{"formula": "WSi2", "sg": "I4/mmm", "case": "Os on Si's site, rich limits set by the pure elements or spontaneous vacancies, ignoring other compounds", "xc": "RPBE on r²SCAN geometries", "remark": "not checked against measurements; may not be converged with the cell's size", "Os impurity formation energy in the W-rich limit, referenced to bulk Os [eV]": 2.98, "Os impurity formation energy in the Si-rich limit, referenced to bulk Os [eV]": 3.43}
{"formula": "NiSi2", "sg": "Fm-3m", "case": "Cu atom occupying a Ni lattice site, Δμi ≤ 0 and vacancy E_f ≥ 0 as the only bounds on the rich limits, no limits from other compounds", "xc": "PBEsol on r²SCAN geometries", "remark": "not checked against measurements", "Cu impurity formation energy in the Ni-rich limit, referenced to bulk Cu [eV]": 1.90, "Cu impurity formation energy in the Si-rich limit, referenced to bulk Cu [eV]": 0.55}
{"formula": "interstitial metal impurity, Sn, in hydrogenated amorphous Si with 10 at.% H", "case": "in charge state +2, EF = (E_VBM + E_CBM)/2, averaged over the most favourable site per cell", "xc": "DD-PBE0 on r²SCAN geometries", "remark": "not checked against measurements; a learned potential made the glass; the glass settled further in some cells", "solution energy relative to a free tin atom [eV]": -2.02}
{"formula": "Fe_i in amorphous HfO2", "case": "for q = 0, averaged over cells with only the lowest-energy site of each counted", "xc": "r²SCAN+rVV10 on r²SCAN geometries", "remark": "not checked against measurements; a learned potential made the glass; charge or spin leaves the guest in some cells; the glass settled further in some cells", "solution energy relative to bulk Fe [eV]": 2.23, "solution energy relative to a free iron atom [eV]": -2.65}
{"formula": "Ru_i in amorphous La2Hf2O7", "case": "for q = 0, averaged over cells with only the lowest-energy site of each counted", "xc": "DD-PBE0 on r²SCAN geometries", "remark": "not checked against measurements; a learned potential made the glass", "solution energy relative to a free ruthenium atom [eV]": -2.68}
{"formula": "an extra Ge atom in organosilicate glass (SiCOH) with one methyl group to three Si", "case": "charge 0, mean over cells' lowest sites", "xc": "DD-PBE0 on r²SCAN geometries", "remark": "not checked against measurements; the glass is a bond-switching model", "solution energy relative to a free germanium atom [eV]": -1.55}
{"formula": "TaN", "sg": "P-6m2", "case": "Zn on Ta's site, rich limits set by the pure elements or spontaneous vacancies, ignoring other compounds", "xc": "PBEsol on r²SCAN geometries", "remark": "not checked against measurements", "Zn impurity formation energy in the Ta-rich limit, referenced to bulk Zn [eV]": 4.10, "Zn impurity formation energy in the N-rich limit, referenced to bulk Zn [eV]": 1.43}
{"formula": "TaB2", "sg": "P6/mmm", "case": "Sb on B's site", "xc": "PBEsol on r²SCAN geometries", "remark": "not checked against measurements", "Sb impurity formation energy, referenced to bulk Sb and bulk B [eV]": 10.49}
{"formula": "HfC", "sg": "Fm-3m", "case": "W atom occupying a Hf lattice site", "xc": "RPBE on r²SCAN geometries", "remark": "not checked against measurements", "W impurity formation energy, referenced to bulk W and bulk Hf [eV]": 1.82}
{"formula": "TaC", "sg": "Fm-3m", "case": "Y on Ta's site, rich limits set by the pure elements or spontaneous vacancies, ignoring other compounds", "xc": "optB86b-vdW on r²SCAN geometries", "remark": "not checked against measurements", "Y impurity formation energy in the Ta-rich limit, referenced to bulk Y [eV]": -0.30, "Y impurity formation energy in the C-rich limit, referenced to bulk Y [eV]": -0.90}
{"formula": "Y atom inserted into amorphous SiBCN containing 8% H", "case": "in charge state +3, EF = (E_VBM + E_CBM)/2, averaged over the most favourable site per cell", "xc": "r²SCAN+rVV10 on r²SCAN geometries", "remark": "not checked against measurements; the glass is a bond-switching model; the guest binds to a flaw of the glass in some cells; the glass settled further in some cells", "solution energy relative to bulk Y [eV]": -1.35, "solution energy relative to a free yttrium atom [eV]": -5.68}
{"formula": "TiSi2", "sg": "Cmcm", "case": "Al atom occupying a Ti lattice site", "xc": "optB86b-vdW on r²SCAN geometries", "remark": "not checked against measurements", "Al impurity formation energy, referenced to bulk Al and bulk Ti [eV]": 3.62}
{"formula": "IrO2", "sg": "P42/mnm", "case": "V_Ir–He complex, He adjacent to 6 O, incl. Ir vacancy formation, μ_He from He(g), μ_Ir from pure Ir", "xc": "DFT-r2SCAN", "remark": "not checked against measurements", "energy of solution ΔE_sol (ZPE not included) [eV]": 4.91, "solution energy E_sol including zero-point energy [eV]": 5.01}
{"formula": "Ag_i in amorphous HfSiO4", "case": "in charge state -1, EF = (E_VBM + E_CBM)/2, averaged over the most favourable site per cell", "xc": "r²SCAN+rVV10 on r²SCAN geometries", "remark": "not checked against measurements; a learned potential made the glass", "solution energy relative to bulk Ag [eV]": 2.79, "solution energy relative to a free silver atom [eV]": -0.38}
{"formula": "RhSi", "sg": "Pnma", "case": "Mg atom occupying a Si lattice site, Δμi ≤ 0 and vacancy E_f ≥ 0 as the only bounds on the rich limits, no limits from other compounds", "xc": "RPBE on r²SCAN geometries", "remark": "not checked against measurements", "Mg impurity formation energy in the Rh-rich limit, referenced to bulk Mg [eV]": -0.21, "Mg impurity formation energy in the Si-rich limit, referenced to bulk Mg [eV]": 1.37}
{"formula": "RuSi", "sg": "Pm-3m", "case": "Au on Si's site, rich limits set by the pure elements or spontaneous vacancies, ignoring other compounds", "xc": "DFT-r2SCAN", "remark": "not checked against measurements; may not be converged with the cell's size", "Au impurity formation energy in the Ru-rich limit, referenced to bulk Au [eV]": 2.46, "Au impurity formation energy in the Si-rich limit, referenced to bulk Au [eV]": 2.73}
{"formula": "Ta", "sg": "P42/mnm", "case": "vacancy-trapped helium, the lowest of the inequivalent Ta sites, He next to 2 Ta, including the vacancy's formation, He taken from He gas", "xc": "r²SCAN+rVV10 on rescaled r²SCAN geometries", "remark": "not checked against measurements", "energy of solution ΔE_sol (ZPE not included) [eV]": 4.95, "impurity solution energy after r2SCAN zero-point correction [eV]": 5.02}
{"formula": "TiAl3", "sg": "I4/mmm", "case": "Sc atom occupying an Al lattice site, most stable of the symmetry-inequivalent sites, chemical-potential limits from the pure elements or the onset of spontaneous vacancies, other compounds neglected", "xc": "DFT-r2SCAN", "remark": "not checked against measurements", "Sc impurity formation energy in the Ti-rich limit, referenced to bulk Sc [eV]": -0.03, "Sc impurity formation energy in the Al-rich limit, referenced to bulk Sc [eV]": 0.55}
{"formula": "Ni2Al3", "sg": "P-3m1", "case": "Cl interstitial defect, energetically most favorable site, Cl supplied by HCl precursor, H2 given off", "xc": "RPBE on rescaled r²SCAN geometries", "remark": "not checked against measurements; the lowest interstitial has a host atom off its site, which may take a high barrier to reach; in the undisturbed crystal it would dissolve less, bind to vacancies much more strongly and perhaps move faster", "energy of solution ΔE_sol (ZPE not included) [eV]": 2.94, "impurity solution energy after r2SCAN zero-point correction [eV]": 2.93}
{"formula": "OsAl", "sg": "Pm-3m", "case": "Br trapped at a vacancy of Os, Br next to 8 Al and 6 Os, including the vacancy's formation, Br taken from HBr with release of H2, removed Os referred to the pure element", "xc": "RPBE on rescaled r²SCAN geometries", "remark": "not checked against measurements", "energy of solution ΔE_sol (ZPE not included) [eV]": 4.26, "impurity solution energy after r2SCAN zero-point correction [eV]": 4.26}
{"formula": "ZrC", "sg": "Fm-3m", "case": "Zn interstitial defect", "xc": "PBEsol on r²SCAN geometries", "remark": "not checked against measurements", "solution energy of Zn relative to bulk Zn [eV]": 5.69}
{"formula": "V2N", "sg": "P-31m", "case": "Fe atom occupying a vanadium lattice site", "xc": "DFT-r2SCAN", "remark": "not checked against measurements", "Fe impurity formation energy, referenced to bulk Fe and bulk V [eV]": 1.83}
{"formula": "Ta2C", "sg": "P-3m1", "case": "O interstitial defect, preferred site, O chemical potential from O2(g)", "xc": "r²SCAN+rVV10 on rescaled r²SCAN geometries", "remark": "not checked against measurements", "energy of solution ΔE_sol (ZPE not included) [eV]": -2.38, "impurity solution energy after r2SCAN zero-point correction [eV]": -2.31}
{"formula": "Ta5N6", "sg": "P63/mcm", "case": "V_N–F complex, F coordination: 4 Ta + 4 N, incl. E_f of the N vacancy, μ_F from F2(g), μ_N from elemental N", "xc": "PBEsol on rescaled r²SCAN geometries", "remark": "not checked against measurements; the real crystal is probably full of vacancies, unlike this ideal one", "energy of solution ΔE_sol (ZPE not included) [eV]": 0.00, "impurity solution energy after r2SCAN zero-point correction [eV]": 0.02}
{"formula": "Ta2AlC", "sg": "P63/mmc", "case": "Rh atom occupying an Al lattice site", "xc": "DFT-r2SCAN", "remark": "not checked against measurements", "Rh impurity formation energy, referenced to bulk Rh and bulk Al [eV]": 0.35}
{"formula": "Co_i in amorphous Sc2O3", "case": "in charge state +1, EF = (E_VBM + E_CBM)/2, averaged over the most favourable site per cell", "xc": "DD-PBE0 on r²SCAN geometries", "remark": "not checked against measurements; a learned potential made the glass", "solution energy relative to a free cobalt atom [eV]": -2.85}
{"formula": "MoC", "sg": "P-6m2", "case": "Bi on Mo's site", "xc": "RPBE on r²SCAN geometries", "remark": "not checked against measurements", "Bi impurity formation energy, referenced to bulk Bi and bulk Mo [eV]": 7.56}
{"formula": "Ti2N", "sg": "P42/mnm", "case": "Fe atom occupying a N lattice site, Δμi ≤ 0 and vacancy E_f ≥ 0 as the only bounds on the rich limits, no limits from other compounds", "xc": "RPBE on r²SCAN geometries", "remark": "not checked against measurements", "Fe impurity formation energy in the Ti-rich limit, referenced to bulk Fe [eV]": 1.99, "Fe impurity formation energy in the N-rich limit, referenced to bulk Fe [eV]": 5.54}
{"formula": "HfB2", "sg": "P6/mmm", "case": "Be atom occupying a B lattice site, Δμi ≤ 0 and vacancy E_f ≥ 0 as the only bounds on the rich limits, no limits from other compounds", "xc": "RPBE on r²SCAN geometries", "remark": "not checked against measurements; may not be converged with the cell's size", "Be impurity formation energy in the Hf-rich limit, referenced to bulk Be [eV]": -0.80, "Be impurity formation energy in the B-rich limit, referenced to bulk Be [eV]": 0.67}
{"formula": "NbAl3", "sg": "I4/mmm", "case": "P interstitial defect, phosphorus in its most stable position, adjacent to 5 Al and 3 Nb, off-site displacement of host Al, uptake from PH3 with H2 evolution", "xc": "DFT-r2SCAN", "remark": "not checked against measurements", "energy of solution ΔE_sol (ZPE not included) [eV]": 4.17, "solution energy E_sol including zero-point energy [eV]": 3.99}
{"formula": "Ti5Si3", "sg": "P63/mcm", "case": "Os interstitial defect", "xc": "RPBE on r²SCAN geometries", "remark": "not checked against measurements; a lower, disordered structure isn't counted", "solution energy of Os relative to bulk Os [eV]": 1.79}
{"formula": "NbSi2", "sg": "P6222", "case": "Ta atom occupying a Si lattice site, Δμi ≤ 0 and vacancy E_f ≥ 0 as the only bounds on the rich limits, no limits from other compounds", "xc": "PBEsol on r²SCAN geometries", "remark": "not checked against measurements", "Ta impurity formation energy in the Nb-rich limit, referenced to bulk Ta [eV]": 1.21, "Ta impurity formation energy in the Si-rich limit, referenced to bulk Ta [eV]": 2.20}